{"formula": "Zn5Si", "sg": "P-62m, hexagonal", "xc": "SOGGA11", "volume [Å³ per atom]": 16.6}
{"formula": "Sc2AgCu", "sg": "Cmcm, orthorhombic", "xc": "DFT (PBEsol)", "computed band gap [eV]": 0.00}
{"formula": "Ba2Ca2IBr7", "sg": "Cm, monoclinic", "xc": "r²SCAN+D3(BJ)", "computed smallest direct gap [eV]": 4.297}
{"formula": "Sc3HfSn2C2", "sg": "P3m1, trigonal", "xc": "DFT (LDA)", "volume [Å³ per atom]": 17.0}
{"formula": "RbNiBiF6", "sg": "P3", "xc": "DFT (PBEsol)", "net moment [μB per atom]": 0.22}
{"formula": "AgBrCl", "sg": "P2_1/m, monoclinic", "case": "+1% uniaxial deformation along [010]", "xc": "r²SCAN+D4", "density of states within about 0.2 eV of the Fermi level [states/eV per atom]": 0.727}
{"formula": "RbNaTeCl6", "sg": "P312, trigonal", "case": "-1.2% uniaxial deformation along [1-100]", "xc": "DD-RSH-CAM", "computed band gap [eV]": 5.48}
{"formula": "MoGaSb", "sg": "I4mm, tetragonal", "xc": "DFT (r2SCAN)", "volume [Å³ per atom]": 17.2}